Relaxed structures from a DFT study of interstitial O near the interface of amorphous ZrO2 on amorphous SiO2

They can include metastable forms and reference structures, such as a clean host or a free molecule. Learned potentials proposed many of the starting structures, and made any amorphous part.

A periodic cell (O151Si35Zr40, charge +2), relaxed in r2SCAN:
226
Lattice="11 0 0 0 11 0 0 0 24.5741" pbc="T T T"
O 7 3.703 0.123
Zr 8.032 7.379 0.088
Si 7.976 2.394 0.212
Zr 3.264 10.756 0.232
O 0.753 8.672 0.493
O 1.192 3.29 0.585
Zr 4.335 7.59 0.885
O 7.028 1.267 0.968
O 9.288 2.831 1.103
Zr 10.594 4.664 1.149
O 6.244 8.031 1.249
O 1.567 0.266 1.305
Zr 10.751 10.314 1.266
O 9.028 8.745 1.392
O 8.721 5.884 1.494
Zr 7.237 10.092 1.491
O 3.949 0.873 1.903
O 3.345 9.24 1.933
O 9.046 0.162 2.04
Zr 2.217 2.11 2.091
O 0.633 5.899 2.337
O 3.459 6.692 2.498
O 4.124 3.37 2.554
Zr 5.648 1.967 2.722
O 0.216 1.585 2.988
O 7.372 3.035 3.025
O 0.205 9.133 2.984
O 5.818 10.796 2.966
Zr 9.232 1.928 3.148
Zr 7.878 5.023 3.179
Zr 1.679 7.68 3.239
O 9.802 4.162 3.266
O 7.529 9.126 3.322
Zr 9.34 8.282 3.426
O 1.541 3.496 3.542
Zr 3.709 10.452 3.545
Zr 3.984 5.087 3.715
O 5.961 5.5 3.691
O 2.551 1.023 3.995
O 8.177 0.616 4.424
Zr 0.336 5.057 4.395
O 8.355 6.643 4.374
O 10.932 7.159 4.492
O 2.199 5.991 4.645
O 2.747 8.771 4.564
O 5.378 1.718 4.675
Zr 6.691 10.1 4.897
Zr 1.12 1.982 5.075
O 9.992 2.346 5.256
O 4.69 10.214 5.291
O 3.839 3.86 5.395
O 9.229 9.11 5.35
O 7.614 4.405 5.544
O 6.161 8.175 5.528
O 0.284 0.144 5.725
O 4.484 6.282 5.657
Zr 6.558 6.201 5.783
O 1.267 3.91 5.905
Zr 9.207 0.347 6.135
O 10.185 5.324 6.134
Zr 4.155 8.398 6.223
Zr 9.853 7.371 6.316
Zr 4.473 2.175 6.403
O 2.408 1.598 6.741
Zr 9.05 3.637 6.676
Zr 2.813 5.197 6.677
O 7.301 10.662 6.774
O 8.078 6.796 7.154
O 0.534 8.087 7.191
O 8.446 1.813 7.302
Zr 0.913 10.139 7.305
O 2.83 9.726 7.464
O 3.243 7.033 7.593
O 4.899 0.568 7.665
O 5.958 2.875 7.66
O 9.836 10.256 7.851
O 3.45 3.685 8.027
O 5.132 8.786 7.998
O 0.081 3.077 8.098
O 1.292 5.52 8.108
O 5.866 5.762 8.159
Zr 6.795 0.969 8.345
Zr 1.883 2.269 8.64
O 8.83 4.23 8.634
O 0.901 0.466 8.87
Zr 1.701 7.421 8.9
Zr 7.83 6.063 9.075
Zr 4.043 10.358 9.114
Zr 5.157 3.994 9.328
O 9.845 6.522 9.348
Zr 10.865 4.655 9.358
Zr 4.936 7.386 9.407
O 3.377 1.317 9.666
O 0.434 8.901 9.686
O 8.5 1.119 9.797
O 3.203 8.51 9.785
O 6.1 10.468 9.756
Zr 10.082 10.719 9.786
O 6.953 7.627 9.915
O 3.809 5.798 10.013
O 6.021 2.216 10.155
O 6.885 4.66 10.322
O 1.397 3.577 10.489
O 1.099 6.259 10.608
Zr 7.985 2.933 10.718
O 9.048 9.226 10.756
O 4.056 3.665 11.147
O 9.862 3.749 11.06
Zr 10.442 7.643 11.065
Zr 7.046 9.361 11.185
O 10.834 1.018 11.327
O 5.112 8.319 11.421
O 3.881 10.59 11.433
Zr 4.195 1.688 11.59
Zr 2.715 5.142 11.573
O 0.261 10.806 11.681
O 8.947 6.618 12.013
Zr 0.288 2.938 12.263
O 7.443 10.904 12.334
Si 4.183 9.29 12.353
O 2.35 2.003 12.53
O 7.933 2.448 12.603
O 0.413 7.712 12.759
O 5.505 1.574 13.035
O 7.258 8.186 13.146
Si 7.074 1.199 13.221
O 3.552 5.942 13.172
O 2.928 8.681 13.162
O 1.046 4.452 13.354
Si 8.386 7.022 13.457
O 5.246 9.732 13.535
O 0.302 1.838 13.928
Si 1.868 1.456 14.021
O 2.171 10.911 14.129
O 7.711 5.818 14.287
Si 0.061 7.637 14.329
Si 6.185 8.678 14.327
O 9.45 7.785 14.419
O 9.703 4.208 14.507
Si 2.333 9.376 14.52
Si 4.357 6.053 14.573
O 5.388 7.323 14.628
O 7.461 0.941 14.76
O 5.085 4.614 14.776
Si 0.259 4.685 14.818
O 0.911 8.812 15.02
O 2.73 2.26 15.101
O 0.453 6.257 15.054
Si 8.388 4.771 15.333
O 7.069 9.411 15.46
O 3.386 9.239 15.73
O 7.227 3.791 15.919
O 3.486 6.284 15.936
Si 7.682 10.873 15.938
Si 5.606 3.897 16.145
O 0.692 3.923 16.154
O 4.943 2.438 16.418
O 9.231 10.935 16.428
Si 3.391 2.003 16.563
O 9.067 5.519 16.587
O 3.087 0.489 16.995
O 0.322 1.438 17.085
Si 3.366 9.925 17.198
O 6.855 0.292 17.25
Si 0.925 2.931 17.415
O 5.073 4.807 17.396
Si 4.213 6.198 17.398
O 2.533 2.892 17.614
Si 10.009 0.659 17.664
O 5.335 7.337 17.654
O 4.786 9.845 17.875
Si 8.934 5.734 18.178
O 2.374 9.091 18.156
Si 6.176 10.386 18.384
O 9.161 1.805 18.469
O 3.1 6.493 18.538
O 7.627 6.551 18.501
O 10.216 6.563 18.677
O 0.208 3.425 18.782
Si 6.444 7.537 18.819
O 7.021 9.051 18.75
O 10.336 10.544 18.794
O 8.755 4.333 18.944
Si 2.595 7.891 19.234
Si 9.701 3.094 19.306
O 5.959 0.278 19.692
O 1.207 7.62 19.945
Si 10.668 7.233 20.067
O 5.892 7.153 20.296
Si 9.855 10.191 20.303
O 3.626 8.389 20.401
O 9.847 8.584 20.445
O 8.387 10.762 20.665
Si 6.981 0.517 20.899
O 9.639 2.88 20.923
O 7.168 2.103 21.037
O 10.465 6.148 21.268
Si 4.695 7.564 21.3
O 10.892 10.906 21.336
Si 8.319 2.866 21.864
O 3.916 6.277 21.905
O 6.264 10.976 22.239
O 7.773 4.336 22.254
O 5.364 8.485 22.488
Si 0.396 0.341 22.793
O 0.964 1.875 22.814
Si 10.664 6.576 22.815
O 1.038 7.494 22.766
O 5.159 4.211 22.904
O 2.553 4.112 22.975
Si 3.836 5.14 23.069
O 1.685 10.284 23.142
Si 6.091 9.737 23.221
O 8.509 2.063 23.282
O 9.424 7.462 23.306
Si 6.641 4.624 23.386
Si 1.939 2.813 23.726
Si 1.573 8.669 23.698
O 6.71 6.161 23.811
O 10.769 5.357 23.893
O 10.386 0.034 23.995
O 7.481 9.366 23.98
O 3.158 8.632 24.052
O 3.06 1.807 24.348
O 3.866 5.915 24.486
O 5.237 10.244 24.536

A periodic cell (O151Si35Zr40, charge +2), relaxed in r2SCAN:
226
Lattice="11 0 0 0 11 0 0 0 24.5741" pbc="T T T"
Zr 8.032 7.37 0.102
O 6.968 3.701 0.183
Zr 3.252 10.786 0.226
Si 7.944 2.387 0.261
O 0.714 8.693 0.486
O 1.197 3.276 0.56
Zr 4.328 7.612 0.882
O 6.997 1.257 1.003
O 9.284 2.819 1.106
Zr 10.632 4.665 1.171
O 1.573 0.293 1.296
O 6.245 8.027 1.272
Zr 10.762 10.345 1.293
O 8.735 5.836 1.437
O 9.013 8.723 1.412
Zr 7.232 10.075 1.508
O 3.954 0.875 1.888
O 9.034 0.152 2.039
O 3.302 9.224 1.959
Zr 2.231 2.153 2.095
O 0.627 5.962 2.336
O 4.184 3.359 2.506
O 3.473 6.687 2.487
Zr 5.671 1.956 2.726
O 0.227 1.583 3.028
O 7.392 3.021 3.039
O 0.215 9.147 2.988
O 5.804 10.776 2.974
Zr 9.27 1.924 3.146
Zr 7.886 5.011 3.124
Zr 1.706 7.707 3.225
O 9.826 4.175 3.258
O 1.645 3.606 3.434
O 7.544 9.15 3.353
Zr 9.353 8.296 3.452
Zr 3.707 10.464 3.543
Zr 3.965 5.048 3.681
O 5.968 5.454 3.68
O 2.609 1.081 4.016
O 8.342 6.636 4.3
O 8.194 0.619 4.432
Zr 0.374 5.074 4.388
O 10.959 7.187 4.523
O 2.758 8.782 4.584
O 5.425 1.686 4.697
O 2.217 6.029 4.652
Zr 6.69 10.125 4.906
Zr 1.141 2.055 5.038
O 9.992 2.378 5.259
O 4.683 10.218 5.298
O 3.858 3.843 5.366
O 9.26 9.118 5.384
O 6.171 8.188 5.519
O 7.64 4.408 5.582
O 4.503 6.281 5.631
O 0.285 0.2 5.686
Zr 6.586 6.202 5.729
O 1.272 3.915 5.886
Zr 9.226 0.371 6.128
O 10.188 5.364 6.131
Zr 4.18 8.382 6.198
Zr 9.949 7.418 6.347
Zr 4.45 2.148 6.371
Zr 2.809 5.207 6.62
Zr 9.114 3.664 6.654
O 2.361 1.51 6.784
O 7.363 10.635 6.79
O 8.128 6.834 7.112
O 0.536 8.315 7.239
O 8.434 1.853 7.281
Zr 1.009 10.393 7.321
O 2.829 9.668 7.542
O 4.949 0.537 7.62
O 5.936 2.864 7.621
O 3.321 7.032 7.612
O 9.947 10.432 7.932
O 3.46 3.719 7.98
O 1.248 5.695 7.983
O 5.177 8.82 7.983
O 0.125 3.104 8.135
O 5.929 5.789 8.104
Zr 6.822 0.966 8.291
Zr 1.939 2.35 8.719
O 8.869 4.21 8.712
Zr 1.743 7.586 8.815
Zr 7.888 6.119 9.01
O 0.999 0.535 9.051
Zr 4.098 10.37 9.103
Zr 5.201 4.026 9.24
Zr 0.008 4.728 9.301
O 9.89 6.588 9.329
Zr 4.996 7.406 9.364
O 3.53 1.36 9.622
O 8.627 1.194 9.77
O 3.285 8.513 9.82
O 6.176 10.508 9.756
O 7.042 7.689 9.857
O 0.511 9.023 9.866
Zr 10.195 10.805 9.86
O 3.924 5.781 9.969
O 6.181 2.266 10.104
O 1.58 3.733 10.264
O 6.912 4.73 10.277
Zr 8.076 3.047 10.459
O 1.19 6.338 10.505
O 9.162 9.295 10.844
O 4.173 3.657 11.07
O 9.959 3.831 11.121
Zr 10.521 7.64 11.051
Zr 7.128 9.378 11.149
Zr 2.753 5.091 11.405
O 5.211 8.322 11.394
O 3.951 10.6 11.397
Zr 4.352 1.703 11.528
O 10.624 1.113 11.736
O 8.977 6.61 11.999
Si 4.241 9.284 12.288
O 7.532 10.955 12.285
O 2.623 1.973 12.541
O 8.18 2.486 12.588
Zr 10.216 2.963 12.822
O 0.492 7.475 12.764
O 10.989 0.316 12.88
O 5.686 1.714 13.001
O 7.301 8.194 13.134
O 3.001 8.632 13.103
Si 7.203 1.238 13.176
O 3.416 5.85 13.159
Si 8.42 7.027 13.432
O 5.278 9.75 13.494
O 0.753 3.997 13.649
O 0.339 1.348 13.863
Si 2.076 1.391 13.904
O 2.392 10.861 14.125
O 7.736 5.805 14.257
Si 0.112 7.536 14.313
Si 6.18 8.658 14.276
O 9.505 7.762 14.397
Si 4.282 6.044 14.507
O 5.351 7.3 14.506
Si 2.432 9.3 14.479
O 7.614 0.948 14.715
O 9.563 4.049 14.704
O 5.03 4.617 14.75
O 0.988 8.74 14.934
Si 0.17 4.583 15.054
O 0.398 6.155 15.117
O 2.488 2.262 15.171
Si 8.24 4.803 15.42
O 7.056 9.398 15.417
O 3.428 9.147 15.737
O 3.466 6.314 15.903
Si 7.667 10.854 15.906
O 7.105 3.805 15.973
Si 5.474 3.887 16.128
O 4.826 2.413 16.329
O 0.506 3.907 16.448
O 9.185 10.881 16.485
Si 3.294 1.959 16.562
O 8.937 5.597 16.62
O 3.085 0.425 16.936
O 6.747 0.283 17.155
O 0.277 1.355 17.168
Si 3.357 9.869 17.189
O 4.925 4.754 17.39
Si 4.197 6.218 17.365
Si 0.882 2.818 17.595
O 5.427 7.255 17.566
Si 9.959 0.574 17.741
O 2.494 2.801 17.688
O 4.75 9.766 17.924
Si 8.911 5.703 18.239
O 2.318 9.104 18.151
Si 6.162 10.354 18.333
O 3.129 6.569 18.524
O 9.116 1.717 18.552
O 7.056 9.031 18.634
O 7.624 6.483 18.7
O 10.214 6.513 18.698
Si 6.448 7.531 18.801
O 10.283 10.442 18.84
O 8.798 4.246 18.892
O 0.228 3.233 19.006
Si 2.562 7.926 19.251
Si 9.666 3.002 19.4
O 5.976 0.241 19.645
O 1.174 7.606 19.931
Si 10.651 7.189 20.097
O 5.81 7.257 20.256
Si 9.807 10.125 20.363
O 3.545 8.431 20.451
O 9.806 8.517 20.499
O 8.337 10.694 20.713
Si 6.934 0.466 20.908
O 9.551 2.846 21.004
O 7.101 2.055 21.056
O 10.486 6.096 21.289
Si 4.636 7.587 21.312
O 10.842 10.88 21.358
Si 8.218 2.827 21.921
O 3.898 6.257 21.867
O 6.173 10.921 22.218
O 7.693 4.305 22.294
O 5.326 8.444 22.528
Si 0.367 0.344 22.806
O 0.937 1.876 22.787
Si 10.673 6.559 22.834
O 1.022 7.513 22.762
O 2.517 4.119 22.947
O 5.111 4.209 22.961
Si 3.791 5.152 23.066
O 1.66 10.295 23.133
Si 6.063 9.705 23.243
O 8.414 2.018 23.322
O 9.405 7.418 23.298
Si 6.589 4.62 23.45
Si 1.927 2.805 23.695
Si 1.549 8.688 23.703
O 10.812 5.353 23.911
O 6.67 6.158 23.858
O 10.368 0.057 24.016
O 7.471 9.356 23.971
O 3.131 8.659 24.062
O 3.069 1.8 24.276
O 3.801 5.96 24.461
O 5.226 10.205 24.566

A periodic cell (O151Si35Zr40, charge +2), relaxed in r2SCAN:
226
Lattice="11 0 0 0 11 0 0 0 24.5741" pbc="T T T"
O 5.199 10.241 0.006
O 6.956 3.721 0.12
Zr 8.004 7.391 0.083
Si 7.94 2.414 0.196
Zr 3.216 10.81 0.214
O 0.678 8.709 0.465
O 1.156 3.299 0.561
Zr 4.304 7.645 0.88
O 6.995 1.287 0.962
O 9.27 2.846 1.062
Zr 10.602 4.709 1.149
O 1.541 0.318 1.289
O 6.223 8.048 1.267
Zr 10.734 10.359 1.259
O 8.71 5.867 1.425
O 8.99 8.752 1.407
Zr 7.223 10.107 1.499
O 3.932 0.908 1.867
O 9.028 0.189 2.031
O 3.271 9.255 1.951
Zr 2.216 2.184 2.076
O 0.625 5.989 2.324
O 4.185 3.392 2.495
O 3.457 6.73 2.499
Zr 5.669 1.989 2.681
O 0.229 1.649 3.026
O 7.381 3.061 2.997
O 0.203 9.188 2.974
O 5.786 10.825 2.957
Zr 9.268 1.971 3.119
Zr 7.862 5.048 3.118
O 9.816 4.214 3.235
Zr 1.687 7.745 3.221
O 1.675 3.65 3.439
Zr 9.34 8.351 3.45
O 7.536 9.22 3.36
Zr 3.687 10.502 3.529
O 5.945 5.521 3.636
Zr 3.954 5.082 3.666
O 2.6 1.117 3.993
O 8.322 6.696 4.293
O 8.204 0.677 4.428
Zr 0.379 5.103 4.372
O 10.947 7.218 4.502
O 2.741 8.83 4.58
O 5.481 1.73 4.682
O 2.216 6.064 4.665
Zr 6.669 10.219 4.899
Zr 1.141 2.103 5.02
O 9.995 2.433 5.246
O 4.658 10.294 5.297
O 3.903 3.897 5.388
O 9.274 9.159 5.386
O 7.586 4.46 5.498
O 6.161 8.271 5.498
O 4.514 6.345 5.628
O 0.298 0.263 5.716
Zr 6.587 6.291 5.696
O 1.291 3.941 5.895
Zr 9.228 0.433 6.131
O 10.183 5.386 6.084
Zr 4.167 8.446 6.188
Zr 9.927 7.44 6.334
Zr 4.544 2.208 6.358
Zr 9.036 3.733 6.603
Zr 2.83 5.251 6.62
O 2.438 1.58 6.747
O 7.341 10.734 6.782
O 8.117 6.859 7.107
O 0.544 8.299 7.223
O 8.492 1.898 7.321
Zr 0.975 10.355 7.314
O 2.827 9.722 7.54
O 3.34 7.069 7.616
O 4.952 0.635 7.673
O 6.004 2.931 7.661
O 5.181 8.889 7.948
O 9.905 10.401 7.915
O 3.491 3.778 8.038
O 1.281 5.698 7.989
O 0.201 3.118 8.233
O 5.95 5.822 8.159
Zr 6.859 1.029 8.346
Zr 2.004 2.346 8.587
O 8.964 4.369 8.558
Zr 1.757 7.609 8.815
O 0.964 0.565 8.986
Zr 7.914 6.13 9.038
Zr 4.113 10.416 9.117
Zr 5.249 4.064 9.307
Zr 10.968 4.782 9.279
O 9.93 6.673 9.305
Zr 5.045 7.475 9.329
O 3.45 1.371 9.674
O 6.183 10.522 9.748
O 8.586 1.182 9.837
O 7.06 7.744 9.828
O 3.299 8.552 9.805
Zr 10.181 10.787 9.836
O 0.514 9.042 9.859
O 4.017 5.847 10.017
O 6.088 2.264 10.19
O 6.999 4.685 10.283
O 1.515 3.733 10.545
O 1.228 6.361 10.469
Zr 8.06 2.96 10.772
O 9.191 9.326 10.906
O 9.948 3.823 11.029
Zr 10.524 7.65 11.065
O 4.11 3.717 11.151
Zr 7.143 9.403 11.166
O 5.223 8.364 11.383
O 3.975 10.641 11.432
Zr 4.325 1.748 11.547
Zr 2.844 5.291 11.47
O 10.719 0.969 11.701
O 8.909 6.632 11.87
Zr 0.399 2.953 12.075
Si 4.253 9.302 12.3
O 7.396 10.93 12.369
O 2.403 1.95 12.517
O 7.955 2.468 12.649
O 0.514 7.228 12.744
O 10.792 0.368 13.005
O 2.962 8.627 13.017
O 5.519 1.632 13.096
O 7.274 8.162 13.115
O 3.483 5.92 13.239
Si 7.081 1.228 13.271
Si 8.378 6.955 13.347
O 0.804 4.065 13.63
O 5.23 9.691 13.569
O 0.266 1.475 13.844
Si 1.996 1.323 13.955
O 2.271 10.792 14.09
O 7.716 5.723 14.153
Si 0.095 7.395 14.285
O 9.497 7.67 14.285
Si 6.202 8.627 14.304
Si 2.369 9.224 14.417
Si 4.335 6.032 14.614
O 5.417 7.261 14.608
O 7.47 0.929 14.805
O 5.009 4.569 14.81
O 0.929 8.658 14.84
O 9.559 4.091 14.924
O 2.584 2.178 15.147
Si 0.123 4.509 15.068
O 0.391 6.092 15.184
Si 8.226 4.857 15.442
O 7.097 9.357 15.429
O 3.363 9.062 15.666
Si 7.687 10.812 15.939
O 7.114 3.833 16.022
O 3.527 6.3 16.007
Si 5.499 3.83 16.175
O 4.905 2.327 16.328
O 0.656 3.82 16.403
O 9.241 10.857 16.414
Si 3.377 1.872 16.555
O 8.66 5.879 16.619
O 3.177 0.331 16.894
O 0.348 1.276 17.142
Si 3.403 9.768 17.123
O 6.859 0.171 17.27
O 4.882 4.623 17.457
Si 4.244 6.123 17.469
Si 0.959 2.74 17.57
Si 9.999 0.533 17.687
O 2.571 2.684 17.691
O 5.546 7.059 17.697
O 4.842 9.595 17.76
O 2.374 9.055 18.131
Si 8.908 5.756 18.212
Si 6.18 10.209 18.359
O 9.16 1.68 18.492
O 8.938 4.212 18.627
O 3.177 6.53 18.611
O 10.238 6.554 18.639
O 7.069 8.909 18.747
O 10.276 10.401 18.804
O 0.299 3.148 18.983
O 7.71 6.386 19.041
Si 6.499 7.402 18.962
Si 9.709 2.986 19.296
Si 2.584 7.909 19.268
O 5.882 0.09 19.665
O 1.181 7.618 19.927
Si 10.651 7.204 20.06
Si 9.786 10.127 20.328
O 5.781 7.186 20.385
O 3.551 8.462 20.463
O 9.81 8.524 20.496
O 8.306 10.685 20.666
Si 6.889 0.431 20.871
O 9.486 2.906 20.897
O 7.057 2.025 20.972
O 10.47 6.109 21.254
O 10.802 10.913 21.328
Si 4.589 7.604 21.373
Si 8.162 2.837 21.824
O 3.793 6.313 21.931
O 7.607 4.305 22.198
O 6.169 10.943 22.23
O 5.283 8.472 22.58
O 0.988 7.538 22.739
Si 0.327 0.366 22.777
O 0.895 1.901 22.776
Si 10.641 6.582 22.798
O 5.058 4.246 22.949
O 2.465 4.151 22.964
Si 3.737 5.178 23.098
O 1.622 10.319 23.115
O 8.395 2.058 23.246
O 9.372 7.436 23.276
Si 6.037 9.738 23.26
Si 6.555 4.64 23.393
Si 1.877 2.828 23.692
Si 1.514 8.71 23.682
O 6.665 6.175 23.814
O 10.782 5.382 23.887
O 10.329 0.077 23.989
O 7.449 9.386 23.98
O 3.094 8.684 24.058
O 3.024 1.829 24.276
O 3.78 5.965 24.507

A periodic cell (O151Si35Zr40, charge +2), relaxed in r2SCAN:
226
Lattice="11 0 0 0 11 0 0 0 24.5741" pbc="T T T"
O 6.962 3.51 0.126
Zr 8.072 7.381 0.063
Si 8.093 2.33 0.228
Zr 3.295 10.686 0.232
O 1.246 3.318 0.53
O 0.906 8.559 0.492
Zr 4.331 7.499 0.856
O 7.367 1.106 1.074
O 9.335 2.91 1.129
Zr 10.611 4.668 1.123
O 6.225 8.052 1.242
Zr 10.799 10.213 1.173
O 1.583 0.257 1.327
O 8.98 8.892 1.372
O 8.764 5.969 1.52
Zr 7.075 9.982 1.48
O 4.014 0.863 1.856
O 3.441 9.243 1.85
Zr 2.37 2.119 1.955
O 0.639 5.846 2.346
O 9.734 0.356 2.39
O 3.471 6.666 2.471
O 4.09 3.362 2.62
Zr 5.653 1.95 2.845
O 0.412 2.147 2.939
O 0.233 9.035 2.909
O 7.332 3.103 3.006
O 5.76 10.782 2.989
Zr 9.157 2.031 3.231
Zr 7.879 5.119 3.223
Zr 1.657 7.594 3.205
O 9.747 4.216 3.325
O 7.541 9.204 3.324
O 1.223 3.302 3.399
Zr 9.358 8.363 3.466
Zr 3.642 10.428 3.541
O 5.977 5.588 3.719
Zr 4.037 5.128 3.79
O 2.528 1.061 3.936
O 8.062 0.699 4.415
O 8.379 6.719 4.403
Zr 0.251 5.089 4.474
O 10.933 7.17 4.517
O 2.734 8.732 4.488
O 2.179 5.916 4.579
O 5.376 1.73 4.74
Zr 6.623 10.12 4.931
Zr 1.187 1.957 5.206
O 10.009 2.321 5.233
O 9.254 9.17 5.348
O 4.616 10.217 5.277
O 3.796 3.83 5.373
O 6.105 8.175 5.504
O 7.616 4.457 5.557
O 0.294 0.148 5.742
O 4.45 6.247 5.691
O 1.225 3.918 5.851
Zr 6.528 6.218 5.888
Zr 9.186 0.349 6.123
O 10.13 5.37 6.179
Zr 4.091 8.394 6.245
Zr 9.794 7.382 6.355
Zr 4.462 2.217 6.505
Zr 9.042 3.624 6.721
Zr 2.742 5.148 6.709
O 2.416 1.623 6.781
O 7.274 10.654 6.767
O 8.023 6.877 7.202
O 0.466 8.062 7.231
O 8.385 1.821 7.258
O 2.792 9.74 7.417
Zr 0.843 10.104 7.358
O 3.123 7.027 7.553
O 4.889 0.556 7.652
O 5.946 2.886 7.725
O 9.801 10.38 7.861
O 3.436 3.675 8.026
O 5.076 8.744 7.99
O 0.007 3.045 8.111
O 1.252 5.47 8.145
O 5.847 5.765 8.165
Zr 6.778 0.971 8.378
O 8.772 4.25 8.615
Zr 1.814 2.26 8.742
O 0.939 0.441 8.867
Zr 1.634 7.383 8.94
Zr 7.794 6.071 9.129
Zr 3.996 10.355 9.097
O 9.814 6.525 9.328
Zr 5.107 4.001 9.408
Zr 10.794 4.622 9.389
Zr 4.865 7.357 9.445
O 3.382 1.32 9.658
O 0.396 8.941 9.71
O 6.052 10.452 9.75
O 8.421 1.151 9.796
O 3.143 8.502 9.755
O 6.897 7.626 9.936
Zr 10.078 10.814 9.888
O 3.75 5.771 10.031
O 5.972 2.213 10.21
O 6.85 4.657 10.36
O 1.35 3.515 10.452
O 1.038 6.245 10.645
Zr 7.936 2.911 10.808
O 9.019 9.28 10.796
O 9.801 3.743 11.066
Zr 10.386 7.684 11.06
O 3.99 3.642 11.178
Zr 7.001 9.355 11.192
O 10.83 0.939 11.289
O 5.035 8.285 11.412
O 3.823 10.565 11.411
Zr 4.17 1.657 11.614
Zr 2.562 5.048 11.642
O 8.911 6.613 11.992
Zr 0.192 2.635 12.164
Si 4.105 9.265 12.333
O 7.376 10.893 12.335
O 2.356 1.944 12.564
O 7.889 2.408 12.692
O 0.324 7.889 12.742
O 5.453 1.546 13.086
O 7.204 8.136 13.133
O 1.04 4.372 13.192
O 3.441 5.856 13.208
O 2.865 8.686 13.181
Si 7.014 1.152 13.274
Si 8.356 6.99 13.448
O 5.198 9.684 13.492
O 0.331 1.933 14.031
Si 1.871 1.475 14.079
O 2.012 10.9 14.162
O 7.701 5.772 14.274
Si 0.028 7.64 14.308
Si 6.072 8.575 14.275
O 9.411 7.733 14.43
O 9.712 4.162 14.468
Si 2.279 9.382 14.547
Si 4.274 5.958 14.582
O 5.29 7.226 14.56
Si 0.292 4.617 14.666
O 7.365 0.791 14.806
O 5.046 4.545 14.798
O 0.462 6.202 14.862
O 2.821 2.209 15.137
O 0.921 8.72 15.098
Si 8.428 4.741 15.306
O 6.87 9.239 15.491
O 3.394 9.341 15.709
O 9.293 10.13 15.847
Si 7.712 10.598 15.821
O 7.262 3.779 15.913
O 3.452 6.235 15.969
O 0.773 3.983 16.075
O 9.839 0.453 16.175
Si 5.652 3.891 16.163
O 5.028 2.426 16.494
Si 3.454 2.053 16.622
O 9.126 5.484 16.557
O 3.113 0.574 17.151
Si 3.509 10.016 17.174
O 7.4 0.056 17.336
O 0.611 1.625 17.337
Si 1.074 3.179 17.445
O 5.159 4.856 17.396
Si 4.202 6.182 17.415
O 2.689 3.12 17.592
O 5.04 10.047 17.571
Si 10.259 0.838 17.73
O 5.237 7.401 17.726
Si 8.947 5.801 18.12
O 2.627 9.128 18.188
O 7.611 6.621 18.323
Si 6.354 10.399 18.365
O 9.371 1.941 18.544
O 3.073 6.439 18.56
O 10.21 6.667 18.617
O 10.376 10.566 18.718
O 0.302 3.736 18.774
Si 6.406 7.493 18.846
O 8.789 4.454 18.994
O 6.904 9.019 19.004
Si 2.672 7.886 19.223
Si 9.831 3.284 19.339
O 6.098 0.436 19.564
O 1.233 7.725 19.881
Si 10.703 7.293 20.008
Si 9.918 10.226 20.241
O 5.92 6.944 20.301
O 3.711 8.329 20.407
O 9.869 8.626 20.417
O 8.48 10.843 20.617
Si 7.064 0.579 20.836
O 9.747 3.027 20.958
O 7.27 2.148 21.095
O 10.501 6.184 21.2
Si 4.757 7.473 21.292
O 10.995 10.902 21.263
Si 8.435 2.911 21.902
O 3.929 6.235 21.921
O 6.311 10.923 22.109
O 7.848 4.351 22.362
O 5.451 8.415 22.449
Si 0.444 0.285 22.749
O 1.078 7.461 22.715
O 1 1.819 22.801
Si 10.697 6.554 22.762
O 2.59 4.045 22.888
O 5.203 4.179 22.902
Si 3.857 5.075 23.048
Si 6.134 9.719 23.132
O 1.734 10.232 23.139
O 8.664 2.068 23.298
O 9.461 7.437 23.291
Si 6.666 4.548 23.461
Si 1.959 2.788 23.685
Si 1.66 8.597 23.659
O 10.788 5.338 23.849
O 7.487 9.326 23.937
O 10.402 10.939 23.912
O 6.722 6.066 23.984
O 3.253 8.569 23.981
O 3.074 1.799 24.362
O 5.283 10.299 24.433
O 3.836 5.818 24.483
